{"compound": "bixbyite In2O3", "space_group": "Ia-3", "system": "Mo on In's site, charge +1, spin 1, on the In site with 6 O at a mean 2.19 Å, about C2 symmetry, nucleus: In with 6 O at 2.12 to 2.30 Å, 3.39 Å from the atom with the most spin, mean of 2 alike", "method": "DD-PBE0 on HSE06 geometries", "quadrupolar coupling constant C_Q of ¹¹⁵In [MHz]": -91.2, "integrated spin magnetization in the atom's Voronoi volume [electrons]": 0.006}
{"compound": "HfO2", "space_group": "Pca21", "system": "In on Hf's site, charge 0, spin 1/2, about C1 symmetry, nucleus: In with 7 O at 2.07 to 2.47 Å, part of the defect, 2.47 Å from the atom with the most spin", "method": "DD-PBE0 on HSE06 geometries", "remark": "a lower, rearranged state exists; the electron may be partly the host's own", "quadrupolar coupling constant C_Q of ¹¹⁵In [MHz]": -152, "integrated spin magnetization in the atom's Voronoi volume [electrons]": 0.000}
{"compound": "wurtzite GaN", "space_group": "P63mc", "system": "In on Ga's site next to Li on Ga's site, charge 0, spin 1, about C1 symmetry, nucleus: In with 4 N at 2.09 to 2.12 Å, part of the defect, 3.81 Å from the atom with the most spin", "method": "r2SCAN on HSE06 geometries", "quadrupolar coupling constant C_Q of ¹¹⁵In [MHz]": -70.1, "integrated spin magnetization in the atom's Voronoi volume [electrons]": 0.002}
{"compound": "indium gallium zinc oxide", "space_group": "No. 10", "system": "W-N pair (WIn–NO), Ga and Zn ordered in rows, charge +1, spin 1/2, on the In site with 6 O at a mean 2.19 Å and the O site with 1 Ga and 3 In at a mean 2.15 Å, about Cs symmetry, nucleus: In with 6 O at 2.15 to 2.23 Å, 3.32 Å from the atom with the most spin, mean of 2 alike", "method": "PBEsol on HSE06 geometries", "remark": "sensitive to the k-mesh", "quadrupolar coupling constant C_Q of ¹¹⁵In [MHz]": 174, "integrated spin magnetization in the atom's Voronoi volume [electrons]": 0.032}